Compound, Symmetry, Case, Theory, Remark, Result
NbSiC2, #156, "(11-20)-oriented surface, 8.0 Å film", DFT (PBE), -, N(E) within ~0.2 eV of E_F 0.328 states/eV per atom
hafnium platinum silicide (HfPtSi2), #31, -, DFT-LDA, -, N(E) within ~0.2 eV of E_F 0.303 states/eV per atom
Fe3Ge, Pm-3m, "(111) surface, 6.2 Å film", DFT (PBE), doubtful, N(E) within ~0.2 eV of E_F 0.637 states/eV per atom; spin polarisation near the Fermi level -23.40 %
zirconium titanium niobium nitride (ZrTiNbN3), #44, "(010)-oriented surface, 6.6 Å film", WC, -, N(E) within ~0.2 eV of E_F 0.358 states/eV per atom
rock-salt TiC, #225, -, AM05, -, N(E) within ~0.2 eV of E_F 0.154 states/eV per atom; Fermi velocity averaged over the Fermi surface 5.573 10⁵ m/s
hafnium molybdenum arsenide (HfMoAs2), #44, "(010)-oriented surface, 5.3 Å film", DFT (PBEsol), -, N(E) within ~0.2 eV of E_F 0.831 states/eV per atom
niobium selenide (NbSe2), #194, "sheet, 1 layer", PBE+D3(BJ), -, N(E) within ~0.2 eV of E_F 0.889 states/eV per atom
ordered Zr0.5Ti0.5C, #166, "(11-20)-oriented surface, 9.6 Å film", DFT-LDA, -, N(E) within ~0.2 eV of E_F 0.370 states/eV per atom
fcc Ni, -, "(110)-oriented surface, 11.0 Å film", DFT-LDA, -, N(E) within ~0.2 eV of E_F 1.893 states/eV per atom; spin polarisation near the Fermi level -80.03 %; maximum atom-resolved spin moment 0.722 μB
Cu2ZrP2, P-3m1, "(0001) surface, 6.1 Å film", DFT-LDA, -, N(E) within ~0.2 eV of E_F 0.196 states/eV per atom
B2 NiMn, #221, "(110)-oriented surface, 8.1 Å film", vdW-DF2, -, N(E) within ~0.2 eV of E_F 0.560 states/eV per atom; spin polarisation near the Fermi level -31.50 %; maximum atom-resolved spin moment 3.810 μB
B11 ZrAg, #129, "(100)-oriented surface, 6.9 Å film", DFT-LDA, -, N(E) within ~0.2 eV of E_F 0.941 states/eV per atom